Q: What does r2SCAN meta-GGA give for Sm₃IrGe₂ (Pnma, #62)?
A: The ρ is 8.96 g/cm3, the signed distance to the hull of all other phases (positive above) is 2 meV/atom and the electronic density of states at the Fermi level N(E_F) is 0.47 per eV per atom.

Task: estimate the r2SCAN+rVV10 result for BaBi2W4O16 (C2/c).
Answer: ρ 7.98 g/cm3, signed distance to the hull of all other phases (positive above) 24 meV/atom and cohesion energy 6.05 eV per atom

Q: What does r2SCAN meta-GGA give for diniobium carbide (Pbcn, #60)?
A: The ρ is 7.80 g/cm3, the signed distance to the hull of all other phases (positive above) is 17 meV/atom, the cohesion energy is 7.40 eV per atom and the electronic density of states at the Fermi level N(E_F) is 0.38 per eV per atom.
Experiment gives Nb2C (hexagonal) a density of 7.8 g/cm³ (298 K). Experiment gives Nb2C (hexagonal, P63/mmc) a cohesive energy of 8.1 eV per atom (atomization energy from thermochemical data at 298 K).

Task: estimate the r2SCAN+rVV10 result for C₆H₃N₂SBr (P-1, #2).
Answer: ρ 2.18 g/cm3, signed distance to the hull of all other phases (positive above) 331 meV/atom and cohesion energy 5.06 eV per atom

Q: What does r2SCAN+rVV10 give for K₄ZnAs₂ (R-3m, #166)?
A: The ρ is 2.47 g/cm3, the signed distance to the hull of all other phases (positive above) is -50 meV/atom and the cohesion energy is 2.21 eV per atom.

Task: estimate the r2SCAN+rVV10 result for cesium magnesium bromide (P6₃/mmc, #194).
Answer: ρ 4.14 g/cm3, signed distance to the hull of all other phases (positive above) -39 meV/atom and cohesion energy 3.32 eV per atom

Task: estimate the r2SCAN meta-GGA result for CuNi₃O₆ (P1, #1).
Answer: ρ 5.45 g/cm3, signed distance to the hull of all other phases (positive above) 22 meV/atom and cohesion energy 4.44 eV per atom

Task: estimate the r2SCAN+rVV10 result for CsLaTe₂ (R-3m, #166).
Answer: ρ 5.10 g/cm3, signed distance to the hull of all other phases (positive above) -110 meV/atom and cohesion energy 4.26 eV per atom

Task: estimate the r2SCAN+rVV10 result for PdPS (Pbcn).
Answer: ρ 5.18 g/cm3, signed distance to the hull of all other phases (positive above) -60 meV/atom and cohesion energy 4.20 eV per atom
In experiments on it, the density is 5.13 g/cm³ (single crystal, directly measured).

Task: estimate the r2SCAN meta-GGA result for TiPtAl (P6₃/mmc, #194).
Answer: ρ 9.76 g/cm3, signed distance to the hull of all other phases (positive above) 9 meV/atom, cohesion energy 5.64 eV per atom and electronic density of states at the Fermi level N(E_F) 0.48 per eV per atom

Task: estimate the r2SCAN+U result for BaTa2V2O11 (R-3m).
Answer: ρ 5.13 g/cm3 and signed distance to the hull of all other phases (positive above) -20 meV/atom

Q: What does r2SCAN meta-GGA give for CoNi (P-6m2)?
A: The ρ is 9.22 g/cm3, the signed distance to the hull of all other phases (positive above) is 31 meV/atom, the cohesion energy is 4.68 eV per atom and the electronic density of states at the Fermi level N(E_F) is 0.92 per eV per atom.

Task: estimate the r2SCAN meta-GGA result for Hf₄Co₂In₄Sn (P2/m, #10).
Answer: ρ 10.71 g/cm3, signed distance to the hull of all other phases (positive above) 15 meV/atom, cohesion energy 4.68 eV per atom and electronic density of states at the Fermi level N(E_F) 0.37 per eV per atom

Task: estimate the r2SCAN meta-GGA result for SrBiMn₂O₆ (I4mm, #107).
Answer: ρ 7.19 g/cm3, signed distance to the hull of all other phases (positive above) 21 meV/atom, cohesion energy 4.91 eV per atom and electronic density of states at the Fermi level N(E_F) 0.10 per eV per atom

Q: What does DFT (PBEsol) give for rock-salt LaSb (Fm-3m)?
A: The ρ is 6.44 g/cm3, the signed distance to the hull of all other phases (positive above) is -179 meV/atom and the electronic density of states at the Fermi level N(E_F) is 0.13 per eV per atom.

Task: estimate the r2SCAN+rVV10 result for orthorhombic silicon diarsenide.
Answer: ρ 4.23 g/cm3, signed distance to the hull of all other phases (positive above) -29 meV/atom and cohesion energy 3.75 eV per atom
When SiAs2 (Pbam) is measured, the density is 4.3 g/cm³.